DFT results

Al<sub>2</sub>NiRu (space group Pmn2<sub>1</sub>) by MACE-MPA-0 (machine-learned potential) (remark: doubtful: it relaxed to a cell whose proportions differ from the given one's by over 8%) -> compression modulus 130 GPa
ordered MgS<sub>0.25</sub>Se<sub>0.25</sub>Te<sub>0.5</sub> (space group Cm) by PET-MAD-S 1.6 (machine-learned potential) -> compression modulus 43 GPa
ordered In<sub>0.75</sub>Sc<sub>0.25</sub>N (space group Pm), on the lattice of In3AlN4 by GFN1-xTB (tight binding) -> compression modulus 27 GPa
AgSi<sub>2</sub>Ti (space group P4/nmm) by PET-OMAD-S (machine-learned potential) -> compression modulus 129 GPa
lead metastannate (space group Cmcm), on the lattice of PbGeO3 by r2SCAN+rVV10 -> compression modulus 244 GPa
tin (space group Pm-3m) by vdW-DF-cx -> compression modulus 54 GPa; vs experiment: Sn (β (body-centered tetragonal), I41/amd): bulk modulus 57 GPa
ordered BaHg<sub>0.5</sub>Zn<sub>0.5</sub>O<sub>2</sub> (space group P2) by MACE-MPA-0 (machine-learned potential) -> compression modulus 64 GPa
Al3RhN (space group Pm-3m) by PET-OMat-S (machine-learned potential) -> compression modulus 177 GPa